Simulation summary

Within optB88-vdW//rev-vdW-DF2, the reaction Ru(C2H5)Cp(CO)2* → RuCp(CO)2* + C2H5* on Ru(0001) precovered with 7.5 NH per nm² (1.59 nm² cell) (remark: the same calculation in rev-vdW-DF2 missed its lab check on clean surfaces' barriers; the layer has a lower arrangement that the search missed) is found to have an E$_a$ from the adsorbed reactant of 1.10 eV.